Calculations on the reaction Si-O + HF → Si-F + H-O of one molecule with one Si-O bond in a-Hf2Si2O5N2 (at one 1.64 Å bond picked for a low transition state and for a low product, with the attacked Si bonded to 3 O and 1 N, and the leaving O to 1 Si and 2 Hf at angles of 90° and 138° to the bond) with r²SCAN+rVV10 (remark: a learned potential made the glass) yield a zero-point correction ΔE_ZPE for the intact molecule adjacent to the bond before reaction (vs. isolated molecule and pristine glass) of 0.06 eV.

Calculations on an isolated pair of neutral Cl and Br atoms (lowest electronic state found, the interaction energy over the bare nuclei's repulsion) with scalar-relativistic r²SCAN (remark: not checked against measurements) yield a screening function at an interatomic distance of 0.5 Å of 0.0683, a screening function at an interatomic distance of 0.6 Å of 0.0455, a screening function at an interatomic distance of 0.7 Å of 0.0322, a screening function at an interatomic distance of 0.8 Å of 0.0239, a screening function at an interatomic distance of 0.9 Å of 0.0178 and a screening function at an interatomic distance of 1 Å of 0.0131.

Calculations on a surface Co atom (bonded to 9 Co, and to C of the adsorbate; level with the adsorbate-free surface's top heavy atom; one of 6 alike) beside reacted Mo(CO)6 (split into C5MoO5 (on Co) and CO (on Co)) on clean (0001) surface of cobalt (1.19 nm⁻² coverage) with r²SCAN ΔSCF on r²SCAN+rVV10 geometries (remark: its lab check passed, but had no case like this; other products may be lower; about the mean of a spin-split line) yield a Co 2p3/2 chemical shift referenced to the substrate's own Co 2p3/2 line of -0.09 eV, an initial-state contribution to the Co 2p3/2 core-level shift relative to the substrate peak of -0.09 eV and a ΔBE_final(Co 2p3/2) vs. substrate peak of 0.00 eV.

With r²SCAN+rVV10 on rescaled r²SCAN geometries, we obtain for O migration by the interstitial mechanism in Pd2Si (space group P-62m) (remark: not checked against measurements; reaching this path from the most stable site may cost more) an Em (3D diffusion, without ZPE) of 1.70 eV and an Em for 3D diffusion (incl. r2SCAN ZPE) of 1.72 eV.

Calculations on the band of the Ge-H stretch of GeH bonded to three Ge (one mode per cell) at the reacting site before the step Ge-H* + HfCl4 → Ge-HfCl3* + HCl on H-terminated Ge(111) (one H per surface Ge atom) (in-plane cell area of 1.2 nm²) with r²SCAN+rVV10 (remark: not checked against measurements; this method's intensities are noisy on Si and Ge, and weak ones by twofold or more) yield a per-cell infrared absorption intensity for light polarized normal to the surface of 28 km/mol.

Calculations on an O atom (bonded to 2 In, 1 Ga and 1 Zn; 2.85 Å from the defect) at an O vacancy holding two H (charge +2; as one H on metal and a hydroxyl; the missing O was bonded to 3 In; nearest metals In at 2.0 Å, In at 2.3 Å, In at 2.6 Å, In at 2.9 Å and In at 3.3 Å) in In-Ga-Zn oxide (amorphous, 5:1:6 metal atomic ratio) with LAK on r²SCAN geometries (remark: such values missed their lab check; a learned potential made the glass) yield a ¹⁷O quadrupole coupling constant (C_Q) of -2.69 MHz.

With optB86b-vdW on r²SCAN geometries, we obtain for vacancy-mediated migration of molybdenum in AlRu (space group Pm-3m) (substituting for Al, as a complex with a vacant Al site) (remark: the same calculation in r2SCAN missed its lab check; the vacancy wasn't relaxed in its final electronic state) an activation energy for diffusion with a frozen-in vacancy concentration of 3.86 eV.

Calculations on the gas-phase ion-pair formation e⁻ + SiH3(OPh) → SiH2(OPh)⁺ + H⁻ + e⁻ with B2GP-PLYP-D3(BJ)//ωB97X-D3(BJ) (remark: not checked against measurements) yield a 0 K thermochemical threshold energy of 10.30 eV.

Calculations on an isolated neutral O–Ta atom pair (lowest-energy state found, with respect to the isolated atoms) with scalar-relativistic LDA (remark: not checked against measurements) yield a potential energy of interaction with the atoms 0.2 Å apart of 9163.8 eV, a potential energy of interaction with the atoms 0.25 Å apart of 5595.0 eV, a potential energy of interaction with the atoms 0.3 Å apart of 3627.6 eV, a potential energy of interaction with the atoms 0.35 Å apart of 2418.9 eV, a potential energy of interaction with the atoms 0.4 Å apart of 1659.2 eV and a potential energy of interaction with the atoms 0.45 Å apart of 1172.8 eV.

With r²SCAN+rVV10//rev-vdW-DF2, we obtain for an adlayer of OH on Al/Ni-terminated NiAl(110) (0.94 nm² cell) (remark: not checked against measurements; lies above a mixture of thinner and denser layers in rev-vdW-DF2) an integral formation energy per adsorbate at 4.3 nm⁻², H2O(g)/H2(g) references of -0.92 eV, an integral formation energy per adsorbate at 6.4 nm⁻², H2O(g)/H2(g) references of -0.93 eV and an integral formation energy per adsorbate at 8.5 nm⁻², H2O(g)/H2(g) references of -0.94 eV.

Calculations on the elementary step SiCl2I2* → SiClI2* + Cl* on the Si-terminated (011) surface of PtSi (axes b < a < c) with optB88-vdW//rev-vdW-DF2 (remark: the same calculation in rev-vdW-DF2 missed its lab check; a pose with a barely broken bond is lower; further bonds break past the saddle) yield an activation energy (Ea) relative to the adsorbed reactant state of 0.33 eV.

With PBEsol ΔSCF on r²SCAN+rVV10 geometries, we obtain for a C atom (bonded to O and Co; C-O 1.18 Å, C-Co 1.67 Å) of intact adsorbed CoCp(CO)2 on amorphous Al2O3 surface at a coverage of 7.2 F atoms per nm² (0.90 nm⁻² coverage) (remark: not checked against measurements; one small patch, and a learned potential made the glass; the surface is metastable, as it has a lower form; a bond of the surface opens) a core-level C 1s binding-energy shift (relative to C bonded to O and Co in gaseous CoCp(CO)2) of 0.60 eV.

Calculations on the reaction Ni(CO)4(g) + 2 SiH3N(CH3)2(g) → NiSi2(s) + 2 HN(CH3)2(g) + 4 CO(g) + 2 H2(g) with rev-vdW-DF2 (remark: this method missed its lab check, putting depositions too far uphill) yield a reaction energy without zero-point or thermal corrections of 1.95 eV, a free energy of reaction, ΔGr, at 200 °C and a partial pressure of 1 bar for each gas of -1.15 eV, a free energy of reaction, ΔGr, at 300 °C and a partial pressure of 1 bar for each gas of -1.77 eV and a free energy of reaction, ΔGr, at 400 °C and a partial pressure of 1 bar for each gas of -2.38 eV.

With transition-state theory on r²SCAN+rVV10, we obtain for the etch step (*Si)SiBr3 + HBr(g) → *SiH + SiBr4(g) (HBr breaking the last Si-Si back bond; once the site has reacted with 2 HBr) on Si(100)-(2×1), with one H on each dimer atom (1.18 nm² cell) (remark: this method missed its lab check on barriers; a lower path may exist) a base-10 logarithm of the reaction rate in s⁻¹ per unoccupied site, starting from the gaseous reactant at 1 Torr and 25 °C of -24.9, a base-10 logarithm of the reaction rate in s⁻¹ per unoccupied site, starting from the gaseous reactant at 1 Torr and 250 °C of -13.0, a base-10 logarithm of the reaction rate in s⁻¹ per unoccupied site, starting from the gaseous reactant at 1 Torr and 600 °C of -6.5, a log10 of the forward rate constant (s⁻¹) at 25 °C, starting from the adsorbed reactant of -19.0 and a log10 of the forward rate constant (s⁻¹) at 250 °C, starting from the adsorbed reactant of -5.8.

Calculations on thermal ALD of Al3Ti on Al-terminated Al3Ti(110) from Ti(N(CH3)2)3Cp, then Al(C2H5)3 (doses: 10 Pa for 2 s then 100 Pa for 10 s, with 5 s purges) with a mean-field microkinetic model on rev-vdW-DF2 (worse than guessing on published processes) (remark: this model missed its lab check; the model has no sink for the precursor's carbon, so any that stays limits growth; saturation is unsure, as dense layers rebuild the surface; no growth of Al3Ti, with solid TiC favoured; that may be false, as this functional puts deposition too far uphill) yield a net Al atom uptake per ALD cycle at 100 °C of 0.00 atoms/nm², a net Ti atom uptake per ALD cycle at 100 °C of 0.00 atoms/nm², a net Al atom uptake per ALD cycle at 200 °C of 0.00 atoms/nm², a net Ti atom uptake per ALD cycle at 200 °C of 0.00 atoms/nm², a net Al atom uptake per ALD cycle at 300 °C of 0.00 atoms/nm² and a net Ti atom uptake per ALD cycle at 300 °C of 0.00 atoms/nm².

Calculations on an isolated neutral Co–Pd atom pair (energies in the center-of-mass system, collision at zero impact parameter, lowest state found) with scalar-relativistic r²SCAN (remark: not checked against measurements; r2SCAN's free Co atom has a configuration that isn't the lowest in CCSD(T)) yield a minimum interatomic separation R_min in a collision at 1 eV of 1.727 Å, a minimum interatomic separation R_min in a collision at 3 eV of 1.648 Å, a minimum interatomic separation R_min in a collision at 10 eV of 1.484 Å, a minimum interatomic separation R_min in a collision at 30 eV of 1.281 Å, a minimum interatomic separation R_min in a collision at 100 eV of 1.036 Å and a minimum interatomic separation R_min in a collision at 300 eV of 0.813 Å.